Crystal  Space group  Case  Method  Remark  Energy of formation [eV/atom]  experiment
BaTiS3  Pm-3m  -  PET-MAD-S 1.6 (machine-learned potential)  -  -1.96  -
chalcopyrite ZnGeAs2  -  -  DFT-r2SCAN  -  -0.23  formation enthalpy -73.2 kJ/mol
Hf3Sn intermetallic  Pm-3n, #223  -  DFT-HSE06  -  -0.21  -
TiV2Mo intermetallic  Immm, #71  -  mBEEF  doubtful: it includes the strain energy of another functional's geometry  -0.04  -
Mo2CoNi  Pmm2  -  RPA@r²SCAN  -  0.05  -
strontium nickel copper silicide (SrNiCuSi)  P6_3mc, #186  -  PET-OMat-S (machine-learned potential)  -  -0.39  -
Na4SiGeO6  Cm, #8  2 + 2 superlattice  DFT-HSE06  -  -2.17  -
Sr2Ca2NiCo3  Pmm2  1 + 1 superlattice  MACE-MPA-0 (machine-learned potential)  -  0.15  -
Nb2CrIr intermetallic  P4/mmm, #123  -  MACE-MPA-0 (machine-learned potential)  -  -0.21  -
Ir2TeSeF2  P3m1, #156  2 + 2 superlattice  r²SCAN+D3(BJ)  -  -0.78  -
Sc2Rh4Ni2BC  P4/mmm, #123  1 + 1 superlattice  SevenNet-0 (machine-learned potential)  -  -0.59  -
GdLuTi4Ir4 intermetallic  P4/mmm, #123  1 + 1 superlattice  DFT-PBEsol  -  -0.76  -
Pt2Rh2CuAl3 intermetallic  Pmm2, #25  2 + 2 superlattice  DFT-PBEsol  -  -0.83  -
Rb6TeSe5  P31m, #157  -  DFT-r2SCAN  -  -1.09  -
MnFePt2Ni4 intermetallic  P-4m2, #115  1 + 1 superlattice  SevenNet-0 (machine-learned potential)  -  -0.10  -
HfZrAl intermetallic  Amm2, #38  1 + 1 superlattice  DFT-PBEsol  -  -0.28  -
Rh2PtTi2Al2  R3m  1 + 1 superlattice  r²SCAN-L  doubtful: it includes the strain energy of another functional's geometry  -0.90  -
zirconium copper arsenide (Zr4CuAs)  P4/mcc, #124  -  DFT-PBEsol  -  -0.54  -
W4B3C3  Amm2, #38  1 + 1 superlattice  PET-OMat-S (machine-learned potential)  -  0.30  -
Cu2TlInSe4  I-4  1 + 1 superlattice  DFT-PBEsol  -  -0.30  -
Cs2Cd2PBi  P4mm  -  PET-OMat-S (machine-learned potential)  -  -0.30  -
Fe3AlSiGe  P4/mmm  1 + 1 superlattice  PET-OMat-S (machine-learned potential)  -  -0.29  -
YRh intermetallic  P6_3/mmc, #194  -  DFT-HSE06  -  -0.95  YRh (Pm-3m): formation enthalpy -152 kJ/mol (298 K, high temperature calorimetry)
PdSn intermetallic  Pnma, #62  -  DFT-r2SCAN  -  -0.51  -
Nb3Sb  Pm-3n  -  PET-OMat-S (machine-learned potential)  -  -0.26  -
beta-V2N  P-31m  -  DFT-PBEsol  -  -1.12  formation enthalpy -0.9138 eV/atom (298 K)
ordered Sn0.5Ge0.5Se2  I-4, #82  1 + 1 superlattice  DFT-PBEsol  -  -0.24  -
Zr2Sc2Co3Ga intermetallic  P4mm, #99  2 + 2 superlattice  DFT-PBEsol  -  -0.41  -
AgPSe  Pnma, #62  -  DFT-r2SCAN  -  -0.08  -
ZrTiNb4Cd2 intermetallic  P-4m2, #115  1 + 1 superlattice  DFT-PBEsol  -  0.09  -
4Hb-TaS2  -  -  HSE06+D3(BJ)  -  -1.28  TaS2 (phase not stated): formation enthalpy -84.6 kcal/mol (298 K)
Y2SeSF2  P2/m, #10  1 + 1 superlattice  PET-MAD-S 1.6 (machine-learned potential)  -  -3.25  -